PET-OMat-S (machine-learned potential) predicts that Ti12FeCo3 (C2/m) (-3% biaxial strain in the (001) plane, other dimensions held) has an E_strain of 26.43 meV/atom and an average in-plane stress (tensile positive) of -10.05 GPa.